When an O atom (neighbours In at 2.02 Å (which has 5 O), In at 2.16 Å (5 O), In at 2.25 Å (5 O); 2.64 Å from the defect) at an O vacancy (charge +1; the missing O was bonded to 3 In and 1 Ga; nearest metals In at 2.1 Å, In at 2.3 Å, Ga at 2.7 Å, In at 2.8 Å and In at 3.6 Å) in amorphous InGaZnO₄ generated with a cooling rate of 270 K/ps is calculated with HSE06 on r²SCAN geometries (remark: not checked against measurements; a learned potential made the glass; it may ionize in a larger cell; this form is never the stable one in HSE06), the contact hyperfine parameter for O-17 is -94.0 MHz, the ¹⁷O hyperfine principal value (smallest in magnitude) is -82.0 MHz, the intermediate-magnitude principal value of the ¹⁷O hyperfine tensor is -83.0 MHz and the ¹⁷O HFC tensor principal value of greatest magnitude is -117 MHz.